First-principles data

We ran r2SCAN+U on Fe2MoO6 (iron molybdenum oxide) [Cc] and found that its shear modulus is 37 GPa and its Young's modulus E is 101 GPa.
When SrInGaO4 (strontium indium gallium oxide) [Pmn2_1] is calculated with DFT (r2SCAN), the theoretical density is 6.59 g/cm^3 and the cohesive energy per atom is 4.91 eV atom⁻¹.